According to r2SCAN+U, orthorhombic CaFeO(AsO4) (P2_12_12_1) has an electron mass (along c) of 44 m_e.
At the r2SCAN+rVV10 level, CsMgRuCl6 (P312) shows an electron mass (in the ab plane) of 22 m_e.
At the r2SCAN+rVV10 level, monoclinic K2TlGaCl4 (P2/m) shows an electron mass (along b) of 0.46 m_e, an electron mass (at 2° from c) of 0.48 m_e and an electron mass (at 2° from the normal to the bc plane) of 0.82 m_e.
At the r2SCAN+rVV10 level, monoclinic C4H4O4 (P2_1/c) shows an electron mass (at 13° from the normal to the bc plane) of 3.9 m_e, an electron mass (at 13° from c) of 5.5 m_e and an electron mass (along b) of 11 m_e.
According to r2SCAN+rVV10, triclinic K2VSeS2 (P-1) has an electron mass (at 22° from [1−1−1]) of 1.4 m_e, an electron mass (at 19° from the normal to the ac plane) of 3.1 m_e and an electron mass (at 16° from a) of 5.3 m_e.
According to r2SCAN+rVV10, orthorhombic ZrSnSeS3 (Pmn2_1) has an electron mass (along b) of 0.29 m_e, an electron mass (along a) of 0.49 m_e and an electron mass (along c) of 8.4 m_e.
At the r2SCAN+rVV10 level, monoclinic Pb8O5(PO4)2 (C2/m) shows an electron mass (at 3° from [10−1]) of 0.28 m_e and an electron mass (across that direction) of 0.44 m_e.
According to r²SCAN, orthorhombic Rb(HF)(H2PO4) (Pna2_1) has an electron mass (along b) of 0.52 m_e, an electron mass (along a) of 0.52 m_e and an electron mass (along c) of 0.55 m_e.